Na4U3MoN8 [R-3m] by r2SCAN meta-GGA => valence-band separation E_v1 − E_v2 within the VBM spin channel 0.01 eV
CuMnHfS4 [Imma] by r2SCAN meta-GGA => Cu–S nearest-neighbor distance 2.29 Å, Mn–S nearest-neighbor distance 2.43 Å, Hf–S nearest-neighbor distance 2.51 Å
Au₄Ba₂GeSb₃ [P-4m2] by r²SCAN+rVV10 => electric field gradient (EFG) V_zz at barium nuclei 1.09 ×10²¹ V/m², η_Q(Ba) 0.92, Ba quadrupolar coupling magnitude 6.20 MHz, frequency of the uppermost Ba NQR line 3.51 MHz, electric field gradient (EFG) V_zz at germanium nuclei -11.3 ×10²¹ V/m², η_Q(Ge) 0.00
C₁₀H₁₄O₃S₂ [P2₁] by r²SCAN+rVV10 => average QTAIM charge of C 0.05 e, average QTAIM charge of H 0.14 e, average QTAIM charge of O -1.22 e, average QTAIM charge of S 0.61 e